{"formula": "C at interstitial positions of the Σ5 (210)[001] symmetric tilt grain boundary in fcc Cu", "case": "one C atom per 0.14 nm² of GB area, tension normal to the GB at 0 K, lateral lattice parameters fixed, 30-site bicrystal, minimum width 3.6 Å, GB spacing 12 Å", "xc": "r²SCAN", "remark": "not checked against measurements; usually a few % past an instability", "theoretical strength σth (maximum normal stress in tension) [GPa]": 20.7}